Computed values

LDA run on Ca3YZr2N6 [C2/m], (010) surface, 15.1 Å film (remark: doubtful: it includes the strain energy of another functional's geometry) finished: surface energy σ = 2.29 J/m^2